According to DFT-LDA, Sb substituting for Si in NiSiP2 (P3m1) (1 in 9) has an average DOS within approximately ±0.4 eV of the Fermi level of 0.372 states/eV per atom.

At the OFR2 level, FeCoNi3 (P3m1) shows an average DOS within approximately ±0.4 eV of the Fermi level of 1.087 states/eV per atom, an electron spin polarization in an energy window around EF of -61.49 % and a largest atomic spin magnetic moment of 2.491 Bohr magnetons.